Task: estimate the r²SCAN result for monoclinic IrMg2O6Tc in Pc, No. 7.
Answer: E_hull (compound itself excluded from the hull) 72 meV per atom and DOS(EF) 0.26 per eV per atom

When GaAs (F-43m) is measured, the formation enthalpy is -17 kcal/mol (298 K).
Task: estimate the r2SCAN+rVV10 result for 6H-gallium arsenide.
Answer: formation energy -0.44 eV/atom

Q: What does HSE give for orthorhombic ClFOSe in Pca2_1, No. 29?
A: The calculated minimum direct band gap is 4.98 eV and the calculated energy gap including spin-orbit interaction is 4.85 eV.

Task: estimate the HSE result for rhombohedral PrTe2Tl in R-3m, No. 166 (remark: 4f levels left out).
Answer: calculated band gap 0.98 eV